First-principles data

GGA-PBEsol predicts that the (10-10) LiAuH2 surface (R-3m, #166) (9.1 Å film) has an electron affinity of 3.6 eV.
r2SCAN+D3(BJ) predicts that the (010) NaC surface (Immm, #71) (8.1 Å film) has an electron affinity of 1.9 eV.